DFT results

[MACE-MPA-0 (machine-learned potential)] SrBaZr2O6 (space group No. 123): formation energy from the elements = -3.36 eV per atom
[PET-OMAD-S (machine-learned potential)] WReS2Se2 (space group No. 160) (remark: doubtful: it includes the strain energy of another functional's geometry): formation energy from the elements = -0.49 eV per atom
[DFT (PBE)] BiGaN2 (space group No. 166): formation energy from the elements = 0.58 eV per atom
[DFT-LDA] SnSiO3 (space group No. 38): formation energy from the elements = -1.55 eV per atom